Crystal	Case	Functional	Remark	Energy of removal at the most favourable site found, using surface ligands where any are needed [eV]
H-passivated Si(111) (one H per top Si atom) in which 7.8 H/nm² have been swapped for I	removal of one surface atom as SiI(g), 1.15 nm² surface cell	r2SCAN+rVV10	not checked against measurements; an upper bound	5.83
initially bare Cu(110), after adsorbing 1.4 S per nm²	removal of one surface atom as Cu(g), 0.72 nm² cell	r2SCAN+rVV10	not checked against measurements; an upper bound	4.52
hydroxylated monoclinic HfO2(-111), with 2.3 terminal OH and 2.3 bridging OH per nm², after adsorbing 1.5 HF per nm²	removal of one surface atom as H2O(g), 1.31 nm² cell	rev-vdW-DF2//r2SCAN+rVV10	not checked against measurements; an upper bound	1.14
Si0.5Ge0.5(100) with 6.5 O atoms per nm² adsorbed onto its 2×1 phase of doubly Cl-occupied dimers (one Cl on each atom)	removal of one surface atom as GeCl(g), 1.23 nm² surface cell	rev-vdW-DF2//r2SCAN+rVV10	not checked against measurements; a rebuilt layer, which a real surface needn't reach; an upper bound; one random arrangement of the alloy	2.26
Cl/Al(110) with 13.3 Cl atoms nm⁻² adsorbed on the originally clean surface	removal of one surface atom as AlCl2(g), 0.90 nm² surface cell	RPBE//r2SCAN+rVV10	not checked against measurements; a rebuilt layer, which a real surface needn't reach; an upper bound	2.08
AlN(10-10), with one NH2 on each top Al and one H on each top N, after replacing 4.3 NH2 per nm² by F	removal of one surface atom as AlF3(g), 0.93 nm² surface cell	rev-vdW-DF2//r2SCAN+rVV10	not checked against measurements; an upper bound	7.18